First-principles data

| compound | space group | case | functional | remark | result |
|---|---|---|---|---|---|
| trigonal Te | P3121 | +1% biaxial strain in the (0001) plane, other dimensions held | PET-MAD-S 1.6 (machine-learned potential) | - | lowest optical phonon at the zone centre (negative if imaginary) 82.44 cm⁻¹ |
| Cu2WS2Se2 | Fmm2 | -0.8% strain applied along the [010] axis | PET-OMat-S+D3(BJ) (machine-learned potential) | - | volume 21.3 Å³ per atom |
| InBPAs | P3m1 | - | DFT-PBE | - | density of states within about 0.4 eV of the Fermi level 0.383 states/eV per atom |
| MnCo2NiAl4 | Pmmm | Pmmm order | DFT-PBE | - | net moment 0.10 μB per atom |
| Cs3TaNb2O9 | Cm | on the lattice of Rb3TaNb2O9 | DFT-PBEsol | - | mean distance to the nearest neighbour 2.087 Å; mean distance from the Cs site to its 12 nearest neighbours 2.866 Å |
| Y2InGaO6 | P-6m2 | in the Sc2InGaO6 lattice | MS2 | - | calculated band gap 2.78 eV |
| Pt4Ni2CuAgAl8 | Imm2 | +1% (001) biaxial strain | DFT-PBE | - | volume 14.2 Å³ per atom |
| PtFeCo3Ni3 | P4mm | - | MACE-MPA-0 (machine-learned potential) | - | volume 11.8 Å³ per atom |
| FeAl | Pm-3m | +1% biaxial strain in the (110) plane | DFT-PBE | - | net moment 0.35 μB per atom |
| Ge4SSe3 | Pm | +1% biaxial strain in the (001) plane | GLLB-SC | - | mean electron mass 0.28 electron masses |
| Ca2TiSiO6 | P4/mmm | - | MACE-MPA-0 (machine-learned potential) | without LO-TO splitting | top optical phonon 824 cm⁻¹ |
| Zr3Ti5Si8 | Pmm2 | - | DFT (r2SCAN) | - | volume 16.0 Å³ per atom |
| ilmenite-type MgSnO3 | R-3 | - | DFT (LDA) | doubtful: it includes the strain energy of another functional's geometry | energy of formation -2.27 eV per atom |
| Cu2CdSiSe4 | I-4 | +1.5% strain applied along the [001] axis | PET-MAD-S 1.6 (machine-learned potential) | - | volume 22.6 Å³ per atom |
| VMoN2 | P4/mmm | - | DFT-PBE | - | net moment 0.10 μB per atom |
| Ga2Bi2Te3 | R-3m | - | DFT (LDA) | - | volume 27.7 Å³ per atom |
| InAuS3 | Cc | +1.5% (001) biaxial strain | AM05 | doubtful | hole mass (harmonic mean over directions) 1.326 m_e |
| kesterite-type Cu2ZnSnS4 | - | +1.5% strain applied along the [001] axis | DFT-PBE | doubtful: the gap is so narrow that the bands may be crossed or inverted | calculated smallest direct gap 0.016 eV |
| rocksalt YbSe | - | - | DFT-PBE | 4f levels left out | hole mass (harmonic mean over directions) 0.337 m_e |
| B6AsSb5 | P3m1 | - | DFT (LDA) | - | shear modulus (Hill average) 92.36 GPa; Young's modulus (Hill average) 218.5 GPa; elastic constant C11 247.2 GPa; elastic constant C12 53.80 GPa; elastic constant C13 41.02 GPa |
| Li2Be2GeS | P4mm | - | DFT-PBE | - | density 2.714 g/cm³; mean distance to the nearest neighbour 2.391 Å; lattice constant a 3.705 Å; lattice constant c 6.087 Å; mean distance from the Ge site to its 4 nearest neighbours 2.255 Å |
| KInF4 | I4/mcm | - | HSE06@PBE | - | calculated smallest direct gap 5.587 eV |
| TbFeGe2O7 | C2/m | - | PBE+U | - | energy of formation -2.48 eV per atom |
| SiGe | R-3m | - | LAK | - | calculated smallest direct gap 1.009 eV |